Computed values

- WMoS2Se2 (P-6m2, No. 187), +3.6% biaxial strain in the (0001) plane, other dimensions held: rev-vdW-DF2 energy relative to the unstrained cell 37.69 meV/atom, mean in-plane stress, positive in tension 7.935 GPa
- MnFe2Ni3 (C2/m), -1% uniaxial strain along [100]: MACE-MPA-0 (machine-learned potential) energy relative to the unstrained cell 0.720 meV/atom, uniaxial stress, positive in tension -1.986 GPa
- ZrSi5N8 (Pm), -1.5% biaxial strain in the (010) plane: DFT-PBE energy relative to the unstrained cell 7.699 meV/atom, mean in-plane stress, positive in tension -6.940 GPa
- 8H-SiC, +3% biaxial strain in the (0001) plane, other dimensions held: GFN1-xTB (tight binding) energy relative to the unstrained cell 31.08 meV/atom, mean in-plane stress, positive in tension 13.78 GPa